First-principles data

At the r²SCAN+rVV10 level, tetrakis(dimethylamido)hafnium adsorbed on bare Pnma-NiSi(010) (b < a, c) (surface cell area 1.13 nm²) (remark: crowded by its periodic images; the slab has a lower form) shows a minimum N(molecule)–Si(surface) distance of 1.86 Å, a minimum Hf(molecule)–Si(surface) distance of 2.97 Å, a percentage elongation of the most stretched Hf-N bond of the adsorbate of 17 % and a net QTAIM (Bader) charge of the adsorbed species of -0.39 e.